Formula	Symmetry	Functional	Remark	Formation energy referenced to the P-3m1 phases of Lu2O3 and La2O3 [meV/atom]
LaLuO3	C2/m	MACE-MPA-0 (machine-learned potential)	doubtful: the cell and its end members may not have kept one structure	54.38